DFT results

Hf2ZrSiO8 (Pmm2) / DFT-PBE / hole effective mass mh* harmonically averaged over directions: 1.485 m_0
trigonal LiPtO6Cl (No. 149) / DFT-PBE (remark: without LO-TO splitting) / maximum zone-center phonon frequency (no LO-TO splitting): 693 cm^-1